DFT results

Within BEEF-vdW, Ge_Al (5-fold site) in orthorhombic CaZn2Al2 [Cmme, No. 67] (1 out of 12) (remark: doubtful: it includes the strain energy of another functional's geometry) is found to have a substitution energy of -0.40 eV.